DFT results

compound  space group  case  method  remark  result
4H-SiC  -  N-S pair (Nᵢ–S_C), on the hexagonal site of C, net spin 1 μB at charge 0 and 0 μB at charge -1, in a metastable form at charge 0  r2SCAN  one charge is never the lowest (negative U); such barriers missed their lab check, and real ones can be far lower  Marcus electron-capture barrier, q = 0 0.37 eV; Marcus activation energy for hole capture by the defect in charge state -1 0.21 eV
ordered Hf₀.₅Zr₀.₅O₂  Pc  vacancy-Mg pair (VO–MgHf), on the O site with 2 Hf + 1 Zr neighbours at a mean 2.11 Å, net spin 0 μB at charge 0 and 1 μB at charge -1  HISS  such barriers missed their lab check, and real ones can be far lower  Marcus electron-capture barrier, q = 0 0.01 eV
β-Ga₂O₃  -  vacancy-S pair (VGa–SO), on the Ga site with 4 O neighbours at a mean 1.84 Å and the O site with 3 Ga neighbours at a mean 1.87 Å, net spin 1 μB at charge +2 and 0 μB at charge +1, in a metastable form at charge +1  DD-r2SCAN  it has rearranged away from the named sites; one charge is never the lowest (negative U); the same atoms are lower as another defect; such barriers missed their lab check, and real ones can be far lower  Marcus electron-capture barrier, q = +2 0.00 eV
monoclinic HfO₂  -  Si-Si pair (SiHf–SiHf), net spin 1 μB at charge +1 and 0 μB at charge 0  HISS  from an extrapolated curve; such barriers missed their lab check, and real ones can be far lower  Marcus electron-capture barrier, q = +1 1.70 eV
anatase TiO₂  -  Ti-site Mg (MgTi), net spin 2 μB at charge +2 and 1 μB at charge +1  HSE06  the same atoms are lower as another defect; the carrier changes its orbital on the way; the host also self-traps holes; such barriers missed their lab check, and real ones can be far lower  Marcus activation energy for hole capture by the defect in charge state +1 0.06 eV
β-Si₃N₄  -  O-O pair (Oᵢ–Oᵢ), net spin 0 μB at charge -2 and 1 μB at charge -3, in a metastable form at charge -2  HSE06  a lower electronic state was found; one charge is never the lowest (negative U); the pair isn't bound at some charges; other motions may carry the capture; from an extrapolated curve; such barriers missed their lab check, and real ones can be far lower  Marcus activation energy for hole capture by the defect in charge state -3 0.00 eV